tetragonal Sr2MnFeO6 (#123) / PBEsol / volume 11.0 Å³/atom
monoclinic ordered Hf0.5Ti0.5O2 (#7) / PBE / computed band gap 2.83 eV; vs experimental value: Hf0.5Ti0.5O2 (orthorhombic, Pbcn): optical gap = 3.42 eV (film, as deposited, indirect allowed transition, XPS Hf:Ti 0.48:0.52, optical absorption)
CoIrCl6, isolated sheet, +2.25% equibiaxial in-plane strain / PBE / ionization energy 6.37 eV
cubic RuW7 (#229), uniaxial [111] strain of +1.6% / CHGNet 0.3.0 (machine-learned potential) / volume 16.0 Å³/atom
O3-NaCoO2 (R-3m) / HSE06 / computed band gap 4.05 eV
orthorhombic W2VCrN4 (#25) / MACE-MPA-0 (machine-learned potential) / volume 9.3 Å³/atom
tetragonal CoSn2 (#140), (001) plane strained biaxially by -1.5% / revPBE / density of states within about 0.2 eV of the Fermi level 0.487 states/eV per atom
trigonal In5YN6 (#157) / LDA (remark: doubtful) / hole mass (harmonic mean over directions) 0.358 m_e
monoclinic Ti3Se4 (#12) / PBEsol / volume 18.7 Å³/atom
YScInN3 (P-3m1), P-3m1 order with 33% unlike pairs / PET-OMAD-S (machine-learned potential) / bulk modulus 175 GPa
rhombohedral ordered AlP0.5Sb0.5 (#160), (0001) plane strained biaxially by -1% / LDA / computed smallest direct gap 0.301 eV
CdZn4O5 (Cm) / PET-OMat-S (machine-learned potential) / volume 13.2 Å³/atom